Calculated properties

## tetragonal PtZn<sub>2</sub> (space group I4/mmm), constrained to the PtAu<sub>2</sub> lattice
DFT (r2SCAN) results
density of states within about 0.2 eV of the Fermi level: 0.332 states/eV per atom
Drude plasma energy (mean over directions): 7.340 eV
Drude plasma energy (in the basal plane): 6.449 eV
Drude plasma energy (along c): 8.857 eV
resistivity times mean free path, ρλ (mean over directions): 10.16 10⁻¹⁶ Ω m²
resistivity times mean free path, ρλ (in the basal plane): 12.37 10⁻¹⁶ Ω m²

## tetragonal Co<sub>2</sub>NbSi<sub>2</sub> (space group I4/mmm), (100) in-plane biaxial strain of +2.4%
hybrid DFT (HSE06) results
density of states within about 0.2 eV of the Fermi level: 0.347 states/eV per atom
energy relative to the unstrained cell: 18.15 meV/atom
mean in-plane stress, positive in tension: 9.255 GPa

## orthorhombic GeSi<sub>3</sub>VW (space group Amm2)
DFT-PBEsol results
density of states within about 0.2 eV of the Fermi level: 0.337 states/eV per atom
shear modulus (Hill average): 160.1 GPa
Young's modulus (Hill average): 378.5 GPa
Drude plasma energy (mean over directions): 3.706 eV
resistivity times mean free path, ρλ (mean over directions): 16.94 10⁻¹⁶ Ω m²
Poisson's ratio (Hill average): 0.182

## Ni3Al2Bi (space group P-6m2)
HISS results
density of states within about 0.2 eV of the Fermi level: 0.224 states/eV per atom

## CdO (space group Fm-3m)
WC results
density of states within about 0.2 eV of the Fermi level: 0.245 states/eV per atom
mean Fermi velocity: 2.298 10⁵ m/s

## cubic AsMnRu<sub>2</sub> (space group Fm-3m)
HISS results
density of states within about 0.2 eV of the Fermi level: 0.298 states/eV per atom
spin polarisation near the Fermi level: 74.17 %
largest spin moment on one atom: 4.097 μB

## tetragonal Cu<sub>6</sub>MoTi (space group P4/mmm)
PBEsol+SOC results
density of states within about 0.2 eV of the Fermi level: 0.552 states/eV per atom

## tetragonal CNbSi (space group P4/nmm)
DFT-PBEsol results
density of states within about 0.2 eV of the Fermi level: 0.456 states/eV per atom
Drude plasma energy (mean over directions): 8.199 eV
Drude plasma energy (in the basal plane): 6.985 eV
Drude plasma energy (along c): 10.20 eV
resistivity times mean free path, ρλ (mean over directions): 6.191 10⁻¹⁶ Ω m²
resistivity times mean free path, ρλ (in the basal plane): 8.391 10⁻¹⁶ Ω m²

## rhombohedral Ag<sub>2</sub>Ga<sub>2</sub>S<sub>3</sub>Se (space group R3m), constrained to the In<sub>2</sub>Ga<sub>2</sub>S<sub>3</sub>Se lattice
r2SCAN+D3(BJ) results
density of states within about 0.2 eV of the Fermi level: 0.383 states/eV per atom

## delta-Al<sub>3</sub>Ni<sub>2</sub>, strained +0.75% in shear between [0001] and [11-20]
DFT-PBEsol results
density of states within about 0.2 eV of the Fermi level: 0.260 states/eV per atom
energy relative to the unstrained cell: 0.215 meV/atom
shear stress: 0.696 GPa

## tetragonal Cu<sub>3</sub>NiY<sub>4</sub> (space group P4/mmm), constrained to the Sc<sub>4</sub>NiCu<sub>3</sub> lattice
r2SCAN+rVV10 results
density of states within about 0.2 eV of the Fermi level: 0.562 states/eV per atom

## tetragonal BCHf<sub>2</sub> (space group I4<sub>1</sub>/amd), constrained to the Hf<sub>2</sub>CN lattice
TM results
density of states within about 0.2 eV of the Fermi level: 0.299 states/eV per atom

## rhombohedral Au<sub>2</sub>SbSn (space group R-3m), (11-20) in-plane biaxial strain of -0.75%
optB88-vdW results
density of states within about 0.2 eV of the Fermi level: 0.498 states/eV per atom
mean Fermi velocity: 9.579 10⁵ m/s
energy relative to the unstrained cell: 0.599 meV/atom
mean in-plane stress, positive in tension: -0.613 GPa

## monoclinic Al<sub>4</sub>CuMg (space group C2/m)
MS2 results
density of states within about 0.2 eV of the Fermi level: 0.348 states/eV per atom

## cubic Pt<sub>3</sub>W (space group Pm-3m), constrained to the WNi<sub>3</sub> lattice
hybrid DFT (HSE06) results
density of states within about 0.2 eV of the Fermi level: 0.969 states/eV per atom
mean Fermi velocity: 4.508 10⁵ m/s

## Mo3Al5 (space group Cmmm), on the lattice of Ta3Al5
GAM results
density of states within about 0.2 eV of the Fermi level: 0.851 states/eV per atom

## Zr2Cu2Ag2InAl (space group P-4m2), on the lattice of Zr2Pd2Ag2InAl
optB88-vdW results
density of states within about 0.2 eV of the Fermi level: 0.379 states/eV per atom

## orthorhombic NbW<sub>3</sub> (space group Immm)
hybrid DFT (HSE06) results
density of states within about 0.2 eV of the Fermi level: 0.300 states/eV per atom
mean Fermi velocity: 8.953 10⁵ m/s

## orthorhombic AgNb<sub>5</sub> (space group Cmmm), uniaxial ε_[100] = +3%, ε<sub>⊥</sub> = 0
DFT-PBEsol results
density of states within about 0.2 eV of the Fermi level: 0.968 states/eV per atom
energy relative to the unstrained cell: 11.39 meV/atom
uniaxial stress, positive in tension: 6.689 GPa

## hexagonal Ag<sub>2</sub>La<sub>2</sub>PSb (space group P-6m2)
AM05 results
density of states within about 0.2 eV of the Fermi level: 0.858 states/eV per atom

## ScRhPtIn (space group I-4m2)
DFT-PBEsol results
density of states within about 0.2 eV of the Fermi level: 0.284 states/eV per atom
mean Fermi velocity: 7.094 10⁵ m/s
shear modulus (Hill average): 69.30 GPa
Young's modulus (Hill average): 182.7 GPa
elastic constant C11: 229.1 GPa
elastic constant C12: 119.9 GPa

## monoclinic AuIn<sub>3</sub>Sr<sub>2</sub> (space group Cm)
HISS results
density of states within about 0.2 eV of the Fermi level: 0.360 states/eV per atom

## tetragonal NiRh<sub>2</sub>Zn<sub>3</sub> (space group P4/mmm), constrained to the NiAu<sub>2</sub>Zn<sub>3</sub> lattice
DFT (r2SCAN) results
density of states within about 0.2 eV of the Fermi level: 0.539 states/eV per atom
Drude plasma energy (along c): 4.357 eV
resistivity times mean free path, ρλ (mean over directions): 11.58 10⁻¹⁶ Ω m²
resistivity times mean free path, ρλ (in the basal plane): 10.40 10⁻¹⁶ Ω m²
resistivity times mean free path, ρλ (along c): 14.98 10⁻¹⁶ Ω m²

## orthorhombic AgGa<sub>2</sub>In (space group Pmm2)
WC results
remark: doubtful
density of states within about 0.2 eV of the Fermi level: 0.430 states/eV per atom
mean Fermi velocity: 8.893 10⁵ m/s